First-principles data

According to r²SCAN with HSE06 band edges, substitutional N on the O site in Fr$_{3}$Lu(PO$_{4}$)$_{2}$ (P$\bar{3}$m1) (Wyckoff 6i, x = 0.19, y = 0.81, z = 0.64, growth conditions giving the defect its lowest formation energy) has a midgap formation energy of 1.85 eV.

At the r²SCAN with HSE06 band edges level, substitutional Sb on the Ge site in CdGeN$_{2}$ (I$\bar{4}$2d) (host decomposition products as atomic reservoirs) shows a midgap formation energy of 0.93 eV.

At the DFT-r2SCAN level, a (010) slab of Ca$_{2}$InN (Cmcm) (terminated by In over In) shows a work function Φ of 4.25 eV.

At the r²SCAN+rVV10 level, a (001) slab of C$_{12}$H$_{8}$Cl$_{2}$N$_{4}$Ni (P2$_{1}$/c) (terminated by N over C) shows an isotropic surface stress f (tensile positive) of -0.1 N/m.